* OH-terminated α-cristobalite SiO2(101) with 4.9 single Si-OH groups per nm², band of the symmetric N-H stretch of NH2 bonded to Hf (one mode per cell) at the reacting site after the step O-HfBr3* + NH3 → O-HfBr2(NH2)* + HBr (earlier: HfBr4 binds at O-H and loses Br as HBr), cell area 1.6 nm²: PBEsol (remark: such values missed their lab check in r2SCAN+rVV10; another conformer than in r2SCAN+rVV10; the product may have lower forms) harmonic normal-mode frequency 3389 cm⁻¹